DFT results

crystal, system, functional, remark, "segregation energy, E_seg, with respect to the most stable bulk site in Ru (negative for attraction) [eV]"
W diffusion along the Σ7 (21-30)[0001] symmetric tilt grain boundary in hcp Ru, -, DFT-PBEsol, the same calculation in r2SCAN missed its lab check, -0.39
N diffusion along the coincidence interface of Ru(0001) with N-terminated wurtzite AlN(000-1), "4:3 coincidence cell, rotation angle 30°, AlN strained by 0.5% and 0.5%", DFT-PBEsol, the same calculation in r2SCAN missed its lab check; an idealized interface, -0.60